Computed values

Compound	Symmetry	Method	Calculated band gap [eV]
Zn<sub>3</sub>Ti<sub>2</sub>O<sub>7</sub> (zinc titanium oxide)	Cmc2<sub>1</sub>	hybrid DFT (HSE06)	4.25